First-principles data

Within PET-MAD-S 1.6 (machine-learned potential), Sn3Ge2CPb2 (R3m) is found to have a ΔH_f of 0.5 eV per atom.